First-principles data

mBJ predicts that GeMoN2F4 in Amm2 (remark: doubtful) has a hole eff. mass (directional harmonic avg.) of 5.091 m₀.
MACE-MPA-0 (machine-learned potential) gives NbCu5 in R-3c a G_H of 39.06 GPa, a Young's modulus E in the Hill approximation of 107.8 GPa, a second-order elastic constant C11 of 232.7 GPa, a second-order elastic constant C12 of 142.3 GPa, a second-order elastic constant C13 of 98.02 GPa and a second-order elastic constant C33 of 219.0 GPa.
WC gives WTi3Si2Ta2 in Pm a calculated electronic band gap of 0.00 eV.
DFT-PBE gives Sr2RuSnO6 in I4/m (pressure: 2.5 GPa) a magnetic moment of 0.20 Bohr magnetons per atom.
DFT-PBEsol gives lithium indium telluride in P3m1 (+0.75% equibiaxial strain in (0001)) an E_strain of 0.668 meV atom⁻¹ and an average in-plane stress (σ_xx + σ_yy)/2 (tensile > 0) of 0.448 GPa.
DFT-r2SCAN gives Ba2OI2 in Cmmm an electron band mass of 0.61 m₀.
DFT-PBEsol predicts that Cr6CdGe in Pm-3 (+0.8% equibiaxial strain in (001)) has a mass density of 8.222 g/cm³, a mean distance to the closest neighbouring atom of 2.222 angstrom, a min. Cr–1NN distance of 2.085 angstrom, a longest Cr bond length in the first coordination shell of 2.121 angstrom and a lattice strain Δd/d_0 of the (001) planes of -0.520 %.
DFT-PBEsol predicts that a sheet of CoCrS2Br2 has a unit cell dimension a of 3.415 angstrom, a cell parameter along the b axis of 4.516 angstrom, a mean distance to the closest neighbouring atom of 2.325 angstrom and a z_max − z_min of the atomic positions of 5.505 angstrom.
PET-OMat-S (machine-learned potential) gives GeSi7C8 in R3m a bulk modulus K of 203 GPa.
rVV10 predicts that RhNi in R-3m has a calculated electronic band gap of 0.00 eV.
HSE06@PBE gives CaGa2P2 in P63/mmc (pressure: 2 GPa) a calculated minimum direct energy gap of 1.552 eV.
DFT-PBEsol gives TaSiC2 in P3m1 a bulk modulus K of 214 GPa.
LAK gives ZrSi3O8 in Immm a hole eff. mass (directional harmonic avg.) of 1.635 m₀.
MACE-MPA-0 (machine-learned potential) predicts that Pt4S7Te in R3m has a ΔH_f of -0.34 eV/atom.
MACE-MPA-0 (machine-learned potential) gives Pd2GeSi in Pmn21 (+0.75% equibiaxial strain in (001)) an E_strain of 0.845 meV atom⁻¹ and an average in-plane stress (σ_xx + σ_yy)/2 (tensile > 0) of 1.148 GPa.
LAK predicts that palladium silicide in Fm-3m has a calculated electronic band gap of 0.00 eV. In experiments on Pd2Si (P-62m), the band gap is 0 eV (a metal, no gap).
HSE06@PBE predicts that GeBiSb3Te7 in P3m1 (+3% equibiaxial strain in (0001)) (remark: doubtful: the step to a band edge, which was taken from another method's bands, may not hold here) has a calculated electronic band gap of 0.22 eV.
DFT-PBEsol gives WMoGeSi3 in Cm (+3% uniaxial strain parallel to [100]) a longest Ge bond length in the first coordination shell of 2.710 angstrom and an average transverse strain of -0.493 %.
DFT-r2SCAN predicts that cubic perovskite BaNbO3 (remark: doubtful: it includes the strain energy of another functional's geometry) has a ΔH_f of -3.02 eV/atom.
rigid-ion Morse (force field) gives rhombohedral barium titanate (-1.6% uniaxial strain parallel to [0001]) (remark: doubtful) an E_strain of 3.263 meV atom⁻¹ and a uniaxial stress σ (positive in tension) of -5.084 GPa.
PET-OMat-S (machine-learned potential) predicts that Au2CuClBr2 in P3m1 (remark: without LO-TO splitting) has a highest-frequency Γ mode without LO–TO splitting of 162 cm⁻¹.
RPBE gives Ca2SbTaO6 in I4/m a hole eff. mass (directional harmonic avg.) of 0.383 m₀.
PET-OMat-S (machine-learned potential) predicts that AgAu4In in P-6m2 has a ΔH_f of -0.07 eV/atom.
DFT-PBE gives GeSi5C6 in P3m1 (-1.5% uniaxial strain parallel to [11-20]) a hole eff. mass (directional harmonic avg.) of 0.592 m₀.